Simulation summary

Calculations on manganese replacing hafnium in monoclinic hafnium(IV) oxide (P21/c, #14) (charge 0, spin 3/2, about C1 symmetry, nucleus: O with 1 Mn at 1.93 Å and 2 Hf at 2.14 to 2.19 Å, 1.93 Å from the atom with the most spin) with r2SCAN on HSE06 geometries (remark: in a test radical the isotropic part was over 25% off the all-electron value) yield an isotropic ¹⁷O hyperfine coupling a of -0.30 MHz and an axial ¹⁷O hyperfine coupling b (A∥ = a + 2b) of 3.95 MHz. With HSE06, we obtain for zirconium replacing silicon complexed with an oxygen-site vacancy in alpha-quartz silicon(IV) oxide (P3221, #154) (charge +1, spin 1/2, about C1 symmetry, nucleus: O with 2 Si at 1.61 Å, 3.77 Å from the atom with the most spin) (remark: this charge is never the stable one) an isotropic ¹⁷O hyperfine coupling a of -2.22 MHz, an axial ¹⁷O hyperfine coupling b (A∥ = a + 2b) of -0.53 MHz, a quadrupole coupling eQVzz/h of ¹⁷O of -5.17 MHz, a field-gradient asymmetry η of 0.27, a net spin on the atom (in its Voronoi cell) of 0.004 electrons and a net p spin on the atom (in its PAW sphere) of 0.002 electrons.